Computed values

[rev-vdW-DF2] SiBrCl₃ adsorbed on Si-terminated t-WSi₂(112): intra-adsorbate Cl–Si bond length = 2.04 Å, intra-adsorbate Si–Br bond length = 2.21 Å
[rev-vdW-DF2] SiClI₃ adsorbed on C49 TiSi₂(021) with Si termination (a < c < b setting) (remark: some starts fell apart, so it may be short-lived): intra-adsorbate Cl–Si bond length = 2.06 Å, intra-adsorbate Si–I bond length = 2.46 Å
[rev-vdW-DF2] adsorbed SiClI₃ on Si-terminated NiSi₂(111): intra-adsorbate Cl–Si bond length = 2.06 Å, intra-adsorbate Si–I bond length = 2.46 Å